DFT results

According to r2SCAN with semicore states, a Zn atom (bonded to 4 O at 1.89 to 2.14 Å) in amorphous InGaZnO₄ with a low mass density of 5.24 g cm⁻³ (pristine, quenched model 6) (remark: such values missed their lab check; a learned potential made the glass) has a ⁶⁷Zn NQCC (C_Q) of 26.9 MHz.